{"compound": "pristine Ru(0001) against a methylated amorphous SiO2 model of SiOCH bearing 2.8 Si-CH3 and 1.4 OH groups per nm²", "system": "initial uptake of dicarbonyl(cyclopentadienyl)(ethyl)ruthenium after the inhibitor acetylacetone (enol) (100 Pa; a full layer wherever it stays), under 10 Pa of precursor", "method": "transition-state theory on optB88-vdW//r2SCAN+rVV10 (no better than guessing on published processes)", "remark": "r2SCAN+rVV10 missed its lab check on sticking probabilities; first steps on ideal surfaces, not a film's selectivity; one patch of a glass that a learned potential made; the slab may have a lower form; this approach missed its lab check on selectivity; uptake on Ru(0001) may be too high", "log10 of the uptake selectivity for Ru(0001) over SiOCH (ratio of rates) at 150 °C": 1.8, "log10 of the uptake selectivity for Ru(0001) over SiOCH (ratio of rates) at 250 °C": 0.2, "log10 of the uptake selectivity for Ru(0001) over SiOCH (ratio of rates) at 350 °C": -0.7}